Simulation summary

Q: What does HSE06 on r2SCAN geometries give for a Ga atom (with a share of the trapped electrons; neighbours O at 1.88, 1.88 and 1.89 Å; nearest metal In at 2.61 Å; 3.06 Å from the defect) at interstitial H (charge -1; as a hydroxyl; nearest metals Ga at 2.3 Å, In at 2.5 Å, In at 2.5 Å, In at 2.8 Å and Ga at 3.1 Å) in amorphous InGaO_x (In/Ga = 1/2) (remark: such values missed their lab check; a learned potential made the glass; metals trap two of the electrons, and in HSE06 such forms are almost never as stable as charge +1; includes a lasting rearrangement of the glass)?
A: The NQCC C_Q for Ga-71 is 28.5 MHz and the EFG asymmetry parameter η is 0.36.

Task: estimate the HSE06 on r2SCAN geometries result for a Ga atom (bonded to 5 O at 1.89 to 2.08 Å) in amorphous form of Ga₂O₃ (quenched sample no. 5, free of defects) (remark: such values missed their lab check; a learned potential made the glass).
Answer: NQCC C_Q for Ga-71 -17.2 MHz

Task: estimate the LAK on r2SCAN geometries result for a Ga atom (bonded to 5 O; 3.17 Å from the defect) at interstitial H (charge -1; as H on metal; nearest metals In at 2.0 Å, In at 2.0 Å, Ga at 3.0 Å, Ga at 3.2 Å and In at 3.5 Å) in amorphous InGaO_x (In/Ga = 2/1) (remark: such values missed their lab check; a learned potential made the glass; usually not the lowest form at this charge; includes a lasting rearrangement of the glass; the sign means little, as η is near 1).
Answer: NQCC C_Q for Ga-71 -15.8 MHz

Task: estimate the LAK on r2SCAN geometries result for a Ga atom (bonded to 5 O; to 4 O without the defect; 2.39 Å from the defect) at an O vacancy holding two H (charge +2; as one H on metal and a hydroxyl; the missing O was bonded to 2 Ga and 1 Zn; nearest metals Ga at 1.8 Å, Ga at 1.9 Å, Zn at 2.6 Å, Ga at 2.9 Å and Ga at 3.7 Å) in amorphous In-Ga-Zn oxide (In:Ga:Zn = 1:4:1) (remark: such values missed their lab check; a learned potential made the glass).
Answer: NQCC C_Q for Ga-71 -23.0 MHz

Task: estimate the HSE06 on r2SCAN geometries result for a Ga atom (bonded to 4 O; to 5 O without the defect; 2.22 Å from the defect) at an O vacancy (charge +2; the missing O was bonded to 1 In and 2 Ga; nearest metals In at 1.9 Å, Ga at 2.2 Å, Ga at 2.7 Å, Ga at 3.4 Å and Ga at 3.5 Å) in amorphous In-Ga-Zn oxide (In:Ga:Zn = 3:2:1) (remark: such values missed their lab check; a learned potential made the glass; includes a lasting rearrangement of the glass).
Answer: NQCC C_Q for Ga-71 19.8 MHz

Q: What does LAK on r2SCAN geometries give for a Ga atom (bonded to 4 O; 3.94 Å from the defect) at interstitial H (charge +1; as a hydroxyl; nearest metals Ga at 2.3 Å, Ga at 2.4 Å, Ga at 2.6 Å, Ga at 3.3 Å and Ga at 3.3 Å) in amorphous GaZnO_x (Ga/Zn = 2/1) (remark: such values missed their lab check; a learned potential made the glass)?
A: The NQCC C_Q for Ga-71 is -12.9 MHz.

Q: What does LAK on r2SCAN geometries give for a Ga atom (bonded to 5 O; 3.06 Å from the defect) at an O vacancy holding two H (charge 0; as two H on metals; the missing O was bonded to 1 In and 2 Ga; nearest metals In at 1.9 Å, Ga at 2.0 Å, Ga at 2.5 Å, Ga at 3.2 Å and Ga at 3.6 Å) in amorphous mixed oxide of indium, gallium and zinc in the atomic proportions 2:3:1 (remark: such values missed their lab check; a learned potential made the glass; includes a lasting rearrangement of the glass)?
A: The NQCC C_Q for Ga-71 is 11.1 MHz.

Q: What does r2SCAN give for a Ga atom (bonded to 4 O; 3.21 Å from the defect) at interstitial H (charge -1; as a hydroxyl; nearest metals Ga at 2.5 Å, Ga at 2.5 Å, Ga at 2.6 Å, Ga at 2.6 Å and Ga at 3.0 Å) in amorphous InGaO_x (In/Ga = 1/5) (remark: such values missed their lab check; a learned potential made the glass; metals trap two of the electrons, and in HSE06 such forms are almost never as stable as charge +1)?
A: The NQCC C_Q for Ga-71 is -16.7 MHz and the EFG asymmetry parameter η is 0.37.

Task: estimate the r2SCAN result for a Ga atom (neighbours O at 1.82, 1.84 and 1.95 Å; H at 1.55 Å; nearest metal Ga at 3.12 Å; 1.55 Å from the defect) at an O vacancy holding one H (charge +1; as H on metal; the missing O was bonded to 3 Ga; nearest metals Ga at 1.8 Å, Ga at 2.1 Å, Ga at 2.9 Å, Ga at 3.1 Å and Ga at 3.7 Å) in amorphous Ga-Zn oxide (Ga:Zn = 5:1) (remark: such values missed their lab check; a learned potential made the glass; includes a lasting rearrangement of the glass).
Answer: NQCC C_Q for Ga-71 -31.6 MHz and EFG asymmetry parameter η 0.79

Task: estimate the HSE06 on r2SCAN geometries result for a Ga atom (neighbours O at 1.83, 1.84 and 1.84 Å; H at 1.60 Å; nearest metal Zn at 2.93 Å; 1.6 Å from the defect) at an O vacancy holding two H (charge 0; as two H on metals; the missing O was bonded to 2 Ga and 1 Zn; nearest metals Zn at 1.7 Å, Ga at 1.9 Å, Ga at 2.1 Å, Ga at 3.1 Å and Zn at 3.3 Å) in amorphous mixed oxide of indium, gallium and zinc in the atomic proportions 1:2:1 (remark: such values missed their lab check; a learned potential made the glass).
Answer: NQCC C_Q for Ga-71 22.6 MHz and EFG asymmetry parameter η 0.06

Q: What does HSE06 on r2SCAN geometries give for a Ga atom (bonded to 5 O; to 4 O without the defect; 2.57 Å from the defect) at interstitial H (charge -1; as a hydroxyl; nearest metals Zn at 2.3 Å, Zn at 2.4 Å, Ga at 2.6 Å, In at 2.6 Å and In at 3.0 Å) in amorphous mixed oxide of indium, gallium and zinc in the atomic proportions 1:3:2 (remark: such values missed their lab check; a learned potential made the glass; metals trap two of the electrons, and in HSE06 such forms are almost never as stable as charge +1)?
A: The NQCC C_Q for Ga-71 is 14.7 MHz.

Q: What does r2SCAN give for a Ga atom (bonded to 4 O at 1.84 to 1.87 Å) in amorphous InGaO_x (In/Ga = 1/1) (quenched sample no. 5, free of defects) (remark: such values missed their lab check; a learned potential made the glass)?
A: The NQCC C_Q for Ga-71 is -18.9 MHz and the EFG asymmetry parameter η is 0.32.